optPBE-vdW gives Pd-site Ga (GaPd) in Pd3In7 in #229 (1 out of 12) a density of states N(E) averaged over approximately EF ± 0.4 eV of 0.255 states/eV per atom.
r2SCAN predicts that a neutral Al vacancy defect (VAl) in Y2Fe3Al in #194 (cell size N_atoms = 36) has a density of states N(E) averaged over approximately EF ± 0.4 eV of 0.996 states/eV per atom, a spin polarisation near the Fermi level of -46.40 %, a total spin moment per cell of 35.68 μ_B and a maximum spin magnetic moment on a single atom of 2.748 μ_B.